Computed values

Crystal, Space group, System, Method, Remark, Bader charge on Cu for defect charge state q = 0 [e]
cubic Al3InAs4, "P-43m, no. 215", "Cu substituting for Al, alloy with an ordered atomic arrangement", r2SCAN meta-GGA, this charge state isn't settled, 0.32